First-principles data

wurtzite CoO(0001) with 5.7 bridging OH per nm² (a model of cobalt's native oxide), carrying the product of MoOF4 → MoOF3* + F*, reaction MoOF3* + H2 → MoHF3(OH)*, A = 1.40 nm² per cell by r²SCAN+rVV10 (remark: the precursor's own reaction is doubtful) -> H-O distance at the transition state (a bond that the reaction forms) 1.23 Å, Mo-H distance at the transition state (a bond that the reaction forms) 1.96 Å, H-H distance at the transition state (a bond that the reaction breaks) 1.03 Å, lower bound on the transition state's imaginary frequency 1392 cm-1